Computed values

1. HfO2/SiO2 on Si(001) (model 2), O atom (bonded to 2 Si at 1.60 to 1.68 Å with an angle of 146°; 3.0 Å from the defect's centre; 1.0 Å into the amorphous SiO2 from the Si/SiO2 interface at the channel's upper face) at a Si dangling bond (backed by three Si) (charge -1; 0.4 Å into the Si from the Si/SiO2 interface at the channel's upper face) in a stack: HSE06 ΔSCF (remark: atoms' shifts narrowly missed their lab check; one small model of the interface) core-level O 1s binding-energy shift (relative to the same atom without the defect) -0.55 eV
2. bare W(110) surface, O atom (bonded to C, and to 2 W of the surface) of intact adsorbed HCOOH, at a coverage of 0.88/nm²: RPBE ΔSCF on r2SCAN+rVV10 geometries (remark: not checked against measurements) core-level O 1s binding-energy shift (relative to O bonded to C in gaseous HCOOH, after adding the adsorbate-free surface's work function) -2.47 eV
3. a-InGaZnO4 at a low density of 5.24 g/cm³, O atom (neighbours Zn at 1.93 Å (which has 3 O), Zn at 1.97 Å (4 O), In at 2.11 Å (5 O), Zn at 2.26 Å (4 O); 3.2 Å from the defect) at interstitial H (charge -1; as H on metal; nearest metals Zn at 1.7 Å, Zn at 1.8 Å, In at 3.1 Å, In at 3.4 Å and Zn at 3.7 Å): r2SCAN ΔSCF (remark: not checked against measurements; a learned potential made the glass; the structure isn't a minimum in HSE06; usually not the lowest form at this charge; includes a lasting rearrangement of the glass; without the cell's charged background, about 0.2 eV higher per unit of positive charge) core-level O 1s binding-energy shift (relative to its element's mean in the defect-free film) -0.28 eV
4. sinoite (Si2N2O), B_{Si}–O_{N} center, charge 0, atom: O with 2 Si at 1.64 to 1.65 Å, part of the defect: PBEsol ΔSCF on r2SCAN geometries (remark: such values missed their lab check) core-level O 1s binding-energy shift (relative to the perfect crystal) 0.38 eV
5. amorphous phase of In-Ga-Zn-O with 3:1:2 cation stoichiometry, O atom (neighbours Zn at 1.88 Å (which has 4 O), Zn at 2.14 Å (4 O), In at 2.16 Å (6 O), In at 2.23 Å (5 O); 2.4 Å from the defect) at interstitial H (charge -1; as H on metal; nearest metals Zn at 1.8 Å, In at 1.9 Å, In at 2.8 Å, Zn at 3.1 Å and Ga at 3.3 Å): HSE06 ΔSCF on r2SCAN geometries (remark: not checked against measurements; a learned potential made the glass; usually not the lowest form at this charge; without the cell's charged background, about 0.2 eV higher per unit of positive charge) core-level O 1s binding-energy shift (relative to its element's mean in the defect-free film) -0.30 eV
6. amorphous indium-gallium oxide (1:2 In:Ga), O atom (neighbours Ga at 1.90 Å (which has 5 O), In at 2.04 Å (6 O), In at 2.07 Å (5 O); 3.62 Å from the defect) at an O vacancy (charge 0; the missing O was bonded to 1 In and 2 Ga; nearest metals Ga at 1.4 Å, Ga at 2.0 Å, In at 2.1 Å, Ga at 3.4 Å and Ga at 3.4 Å): r2SCAN ΔSCF (remark: not checked against measurements; a learned potential made the glass) core-level O 1s binding-energy shift (relative to its element's mean in the defect-free film) -0.48 eV
7. amorphous indium-gallium oxide (1:5 In:Ga), O atom (neighbours Ga at 1.83 Å (which has 5 O), Ga at 1.89 Å (4 O), Ga at 1.99 Å (6 O)), quenched structure 2, no defects: HSE06 ΔSCF on r2SCAN geometries (remark: not checked against measurements; a learned potential made the glass) core-level O 1s binding-energy shift (relative to its element's mean in the defect-free film) -0.35 eV
8. GaN capped with SiO2 on its polar surfaces, O atom (bonded to 1 H at 0.98 Å, 1 Si at 1.68 Å and 1 Ga at 1.92 Å; bonded to the added H; 2.9 Å into the amorphous SiO2 from the interface at the N face (000-1) of GaN) at interstitial H (charge +1; 3.6 Å into the amorphous SiO2 from the interface at the N face (000-1) of GaN) in a stack: HSE06 ΔSCF (remark: atoms' shifts narrowly missed their lab check; one small model of the interface) core-level O 1s binding-energy shift (relative to the mean line inside the amorphous SiO2 without the defect) 1.95 eV